Simulation summary

According to PBEsol, WTaAl6 [C2/m] has a volume of 15.2 Å³ per atom.

According to r2SCAN+D3(BJ), hcp gold (uniaxially strained by +0.5% along [112̄0]) (remark: doubtful: the k-mesh, or the interpolation on it, may be too coarse) has an energy relative to the unstrained cell of 0.220 meV/atom and a uniaxial stress, positive in tension of 0.760 GPa.

According to PET-OMAD-S (machine-learned potential), SrCaAuSb [F-43m] (-0.75% uniaxial strain along [100]) (remark: without LO-TO splitting) has a top optical phonon of 157 cm⁻¹.

At the LDA level, NaNCO [R3̄] shows a volume of 16.3 Å³ per atom.

At the HSE06+D3(BJ) level, ZrSnPtS₆ [P3m1] shows a volume of 20.1 Å³ per atom.

According to PBEsol, RbNaLiSb [R3m] has a lowest optical phonon at the zone centre (negative if imaginary) of 55.61 cm⁻¹, a mean lattice thermal conductivity at 300 K of 1.180 W/(m K), a lattice thermal conductivity across the c axis at 300 K of 1.465 W/(m K), a lattice thermal conductivity along the c axis at 300 K of 0.610 W/(m K) and a mean lattice thermal conductivity at 300 K with a single isotope of each element of 1.193 W/(m K).

At the MACE-MPA-0 (machine-learned potential) level, TiPt₆Pd [P4/mmm] (under biaxial strain of -1% in the (001) plane) shows a volume of 15.3 Å³ per atom.

According to PET-OMat-S (machine-learned potential), LaCaNiCu [Amm2] has a lowest optical phonon at the zone centre (negative if imaginary) of 83.17 cm⁻¹.